DFT results

formula, symmetry, theory, remark, result
Ta2Ni3Ga, P63/mmc, DFT (r2SCAN), -, real part of the dielectric function at 633 nm 1.0; ε_2 at 633 nm 24
Fe4B6O12S, "Cm, monoclinic", r2SCAN+U, -, effective valence band density of states (300 K) 1.4e+21 per cm³; valence-band separation E_v1 − E_v2 within the VBM spin channel 0.05 eV; absolute energy difference between the majority- and minority-spin VBMs 0.01 eV
RbLiMgS2, "I-4m2, tetragonal", DFT (r2SCAN), -, E_form -1.58 eV atom⁻¹
BiSbS3, "C2/m, monoclinic", r2SCAN+rVV10, elastically unstable, stiffness coefficient c11 49.1 GPa; stiffness coefficient c12 26.3 GPa; stiffness coefficient c13 13.3 GPa; stiffness coefficient c22 89.1 GPa; stiffness coefficient c23 28.3 GPa; stiffness coefficient c33 58.0 GPa
Sc3Pd3Ge2Si, P-62m, DFT (r2SCAN), -, E_form -1.00 eV atom⁻¹
Sc2IrGa5, "I4/mmm, tetragonal", DFT (r2SCAN), -, interband contribution to ε_2 at 0.5 eV 73; interband contribution to ε_2 at 0.75 eV 50; interband contribution to ε_2 at 1 eV 35; interband contribution to ε_2 at 1.25 eV 24; interband contribution to ε_2 at 1.5 eV 25; interband contribution to ε_2 at 2 eV 24
C20H15I2NO, P-1, r2SCAN+rVV10, -, Bader partial charge averaged over C sites 0.07 e; Bader partial charge averaged over H sites 0.06 e; Bader partial charge averaged over O sites -1.23 e; Bader partial charge averaged over N sites -1.27 e; Bader partial charge averaged over I sites 0.12 e
Y2TiRh2, "C2/c, monoclinic", DFT (r2SCAN), -, net magnetic moment μ 0.00 Bohr magnetons per atom
HoIrGe2, "Immm, orthorhombic", DFT (r2SCAN), -, interband contribution to ε_2 at 3 eV 14; interband contribution to ε_2 at 5 eV 11
CuNiPdSe4, "Imma, orthorhombic", DFT (r2SCAN), -, nearest-neighbour Cu–Se distance 2.39 Å; nearest-neighbour Ni–Se distance 2.44 Å; nearest-neighbour Pd–Se distance 2.51 Å
Ba2LuFeO6, Fm-3m, r2SCAN+U, -, valence-band separation E_v1 − E_v2 within the VBM spin channel 0.00 eV
PdN2F2, "C2/m, monoclinic", r2SCAN with spin–orbit coupling, -, spin splitting of the valence band 0.00 meV; α (VB spin splitting) 0.00 eV Å; energy separation of the spin-split conduction bands 0.00 meV; conduction-band spin-splitting constant α 0.00 eV Å
CaCuSb, "P6_3/mmc, hexagonal", DFT (r2SCAN), -, K/G 1.49; speed of sound (longitudinal) 4.54 km s⁻¹; v_t 2.70 km s⁻¹; average sound velocity 2.99 km s⁻¹; characteristic Debye temperature Θ 311 K; lower limit of lattice thermal conductivity 0.68 W m⁻¹ K⁻¹
FeCuZn2, "P4/mmm, tetragonal", DFT (r2SCAN), -, atomic volume 12.5 Å³ per atom
CaCu, "P2_1/m, monoclinic", DFT (r2SCAN), -, stiffness coefficient c44 22.9 GPa; stiffness coefficient c55 19.8 GPa; stiffness coefficient c66 25.3 GPa; stiffness coefficient c15 -1.3 GPa; stiffness coefficient c25 0.0 GPa; stiffness coefficient c35 1.3 GPa
NiCoAsO6, "P-31c, trigonal", r2SCAN+U, -, average atomic basin volume of nickel from Bader analysis 8.5 Å³; average atomic basin volume of cobalt from Bader analysis 6.5 Å³; average atomic basin volume of arsenic from Bader analysis 5.8 Å³; average atomic basin volume of oxygen from Bader analysis 10.7 Å³